Simulation summary

crystal; symmetry; system; theory; remark; result
ζ-niobium pentoxide; -; interstitial Cl, at the chemical-potential limit giving the lowest formation energy, Δμ(Cl) = -1.2 eV (elemental reference); r2SCAN with HSE06 band edges; "a lower state may be missing; an unsure finite-size correction; not checked against measurements"; "formation energy at the VBM for charge state +5 -3.85 eV; formation energy at the VBM for charge state +4 -1.82 eV"
clean Cu(111) surface; -; "reaction [C4H10O3P]* + HfCp(NMe2)3 → NMe2* + [C4H10O3P]Hf(C5H5)(NMe2)2* (HfCp(NMe2)3 = (cyclopentadienyl)tris(dimethylamido)hafnium) at a full inhibitor layer of butylphosphonic acid (bound by BuPO3H2 → PC4H10O3* + ½ H2; 5.4 per nm²), A = 1.48 nm², P = 10 Pa"; transition-state theory on rev-vdW-DF2//r2SCAN+rVV10; "not checked against measurements; a higher saddle may lie on the way; a product has no bond to the surface, and might desorb; a surface atom is drawn up, over an unknown barrier; an inhibitor lifts off the surface, over an unknown barrier; from a constrained structure, not a true saddle; the true top may be higher; with estimated vibrations"; log10 of the backward rate constant (s⁻¹) at 250 °C 11.2
amorphous Si2N2O with 1.7 NH2, 3.4 OH and 3.4 NH per nm²; -; reaction N-H* + GeCl4 → N-GeCl3* + HCl, 1.18 nm² cell; ωB97M-V//r2SCAN+rVV10; "r2SCAN+rVV10 missed its lab check on barriers; its edge-sharing tetrahedra may be unusually reactive; one patch of a glass that a learned potential made; the slab has a lower form"; ΔE‡ relative to the separated reactants 0.06 eV
HfO2 on In3GaZn2O8 (both amorphous); -; "O atom (bonded to 2 Zn at 1.95 to 2.04 Å and 2 In at 2.11 to 2.18 Å; 3.5 Å into the amorphous In3GaZn2O8 from the interface) in a stack"; HSE06; one small model of the interface; ground-state intrinsic atomic orbital (IAO) charge on the oxygen atom -1.05 e
beta-Si3N4; P63/m; Mg on Si's site next to a vacancy of N, on the N site with 3 Si neighbours at a mean 1.73 Å, net spin 0 μB at charge -1 and 1 μB at charge -2; r²SCAN; such energies were too low in their lab check; "vertical luminescence energy for conduction-band electron capture, initial defect charge -1 0.36 eV; vertical absorption energy for exciting an electron from the defect at charge -2 to the conduction band 2.22 eV; vertical luminescence energy for valence-band hole capture, initial defect charge -2 2.77 eV; vertical excitation energy from the VBM to the defect level, initial charge state -1 4.62 eV"
amorphous mixed oxide of indium, gallium and zinc in the atomic proportions 1:1:4; -; O atom (neighbours Ga at 1.86 Å (which has 4 O), Zn at 1.97 Å (4 O), In at 2.06 Å (5 O)), defect-free, melt-quenched sample 1, broadened by 1 eV, energy scale aligned to the experimental peak of ZnO; r2SCAN with a full core hole; "such values missed their lab check; a learned potential made the glass"; "oxygen K-edge XAS onset (0.25 Mb cross-section threshold) 531.93 eV; O K-edge XAS centroid (528–548 eV) 538.45 eV; energy of the 1st of 4 peaks in the oxygen K-edge X-ray absorption spectrum 534.7 eV; position of the 2nd of 4 oxygen K-edge absorption peaks 537.5 eV; E_peak (O K-edge absorption, peak 3 of 4) 541.6 eV; 4th peak energy in O K-XANES (of 4 peaks) 543.7 eV"
the aqueous oxidation of the Ge-Ge bond of Ge(GeH3)(OH)2-GeH3 (a cluster model of germanium) by peracetic acid; -; 3 further explicit waters, etchant at 1 mol/L, multistep oxidation; PBE0-D3(BJ)/SMD//B3LYP-D4; this method missed its lab check; "ΔG of the reactant complex vs. separated reactants (25 °C) 11.5 kJ mol⁻¹; Gibbs activation energy ΔG‡ of TS1 measured from the separate reactants (2 H transfers with formation of the Ge-O bond, 25 °C) 68.8 kJ mol⁻¹; G(adduct intermediate) − G(separated reactants) at 25 °C 63.7 kJ mol⁻¹; free energy of the second transition state (formation of the Ge-O bond with cleavage of the Ge-Ge and O-O bonds) with respect to the isolated reactants at 25 °C 96.0 kJ mol⁻¹; Gibbs free energy change from the separated reactants to the product complex at 25 °C -356.1 kJ mol⁻¹"
amorphous mixed oxide of indium, gallium and zinc in the atomic proportions 2:2:1; -; "O atom (bonded to 2 In and 2 Zn; 3.88 Å from the defect) at interstitial H (charge -1; as H on metal; nearest metals In at 1.8 Å, In at 1.9 Å, Ga at 2.7 Å, Ga at 3.2 Å and In at 3.4 Å)"; HSE06 on r2SCAN geometries; "such values missed their lab check; a learned potential made the glass; usually not the lowest form at this charge"; ¹⁷O NMR quadrupolar coupling parameter C_Q 1.65 MHz